Computed values

HSE06+D3 predicts that Cd(OH)Br [P63mc] has a magnetic moment per atom of 0.00 μ_B/atom.
r2SCAN+rVV10 predicts that Cd1 O3 Sn1 [Pnma, #62] has a magnetic moment per atom of 0.00 μ_B/atom.
HSE06 gives 2H-AlN a magnetic moment per atom of 0.00 μ_B/atom.
r²SCAN gives Y2CoRu3Si4 [P-4m2] a magnetic moment per atom of 0.00 μ_B/atom.
r²SCAN predicts that CrB-type YGe has a magnetic moment per atom of 0.00 μ_B/atom.
r2SCAN+rVV10 gives As1 In3 Se3 [R3m, #160] a magnetic moment per atom of 0.00 μ_B/atom.
HSEsol gives Cd1 P1 Sb1 Sn1 [Cc, #9] a magnetic moment per atom of 0.00 μ_B/atom.
HSE06 gives LaCuW2O8 [P-1] a magnetic moment per atom of 0.00 μ_B/atom.
r²SCAN predicts that Ba2SmCu4O8 [Cmmm] (remark: 4f moments left out) has a magnetic moment per atom of 0.00 μ_B/atom.
r²SCAN predicts that Hg2 Li1 Th1 [Fm-3m, #225] has a magnetic moment per atom of 0.00 μ_B/atom.
r²SCAN predicts that Mg3 S1 Se2 [P-3m1, #164] has a magnetic moment per atom of 0.00 μ_B/atom.
r²SCAN gives Au1 I4 Rb2 [Cmmm, #65] a magnetic moment per atom of 0.00 μ_B/atom.
r2SCANh gives Al1 In1 N2 [Pna21, #33] a magnetic moment per atom of 0.00 μ_B/atom.
r²SCAN gives matlockite-type GdOCl a magnetic moment per atom of 0.00 μ_B/atom.
r²SCAN gives olivine-type LiInGeO4 a magnetic moment per atom of 0.00 μ_B/atom.
r²SCAN gives O9 Si4 Sr1 [P321, #150] a magnetic moment per atom of 0.00 μ_B/atom.
r²SCAN gives Au1 Pb4 Pt2 [R-3m, #166] a magnetic moment per atom of 0.00 μ_B/atom.
r²SCAN predicts that Ho5ZnSe4 [I4/m] (remark: 4f moments left out) has a magnetic moment per atom of 0.00 μ_B/atom.
PBEsol predicts that Hf5 Si3 [P63/mcm, #193] has a magnetic moment per atom of 0.00 μ_B/atom.
r2SCAN+rVV10 gives Ag1 In1 Se3 Zn1 [C2221, #20] a magnetic moment per atom of 0.00 μ_B/atom.
r²SCAN gives Li2 O3 Ru1 [C2/m, #12] (remark: the magnetic order is undecided) a magnetic moment per atom of 0.33 μ_B/atom.
r²SCAN predicts that Nd2Zn2Ga3 [Cmcm] (remark: 4f moments left out) has a magnetic moment per atom of 0.00 μ_B/atom.
r2SCAN+U predicts that As1 O10 V3 [P-4m2, #115] has a magnetic moment per atom of 0.00 μ_B/atom.
r2SCAN+rVV10 predicts that Ba2 Bi1 In1 S5 [Cmc21, #36] has a magnetic moment per atom of 0.00 μ_B/atom.